| formula | symmetry | system | method | remark | result |
|---|---|---|---|---|---|
| CoMnSb₄ | P2/m | - | PET-OMat-S (machine-learned potential) | - | VRH shear modulus G 52.10 GPa; E_VRH 130.8 GPa; VRH Poisson's ratio 0.255; longitudinal sound velocity v_l (polycrystalline) 4.439 km s⁻¹; polycrystalline shear wave velocity 2.546 km s⁻¹; elastic Debye temperature θ_D 306.7 K |
| CaCu5-type Cu₅Y | - | - | DFT (LDA) | - | DOS within ~0.2 eV of E_F 0.523 states/eV per atom |
| CHf₄N₃ | C2/m | started as C2/m (form 1) | DFT-PBEsol | - | ΔH_f -1.76 eV per atom |
| GeSi | Pmna | - | PW91 | - | lowest q = 0 optical phonon frequency ν_opt (minus sign if imaginary) 72.07 cm^-1 |
| AlN₂Sc | R3m | - | DFT-PBE | without LO-TO splitting | top zone-centre optical mode 674 cm^-1 |
| yttrium orthoaluminate | C2/m | - | WC | - | average electron effective mass 0.95 m_0 |
| MoSi2C3 | Imm2 | -0.75% uniaxial strain along [100] | DFT-r2SCAN | - | theoretical bandgap 0.00 eV |
| Mg | Im-3m | - | DFT-PBE | - | DOS within ~0.2 eV of E_F 0.380 states/eV per atom; elastic constant C11 28.11 GPa; elastic constant C12 35.92 GPa; elastic constant C44 24.73 GPa |